Be on B's site next to a vacancy of B in h-BN in P63/mmc (at the measured lattice, charge -1, spin 1/2, about C1 symmetry, nucleus: B with 3 N at 1.39 to 1.44 Å, 1.41 Å from the atom with the most spin) was studied in PBEsol on HSE06 geometries, where its isotropic ¹¹B hyperfine coupling constant equals -7.68 MHz, its ¹¹B anisotropic hyperfine constant b (A∥ = a + 2b) equals 5.21 MHz, its boron-11 quadrupole coupling constant (QCC) equals 3.41 MHz and its local spin population from Voronoi analysis equals 0.007 electrons.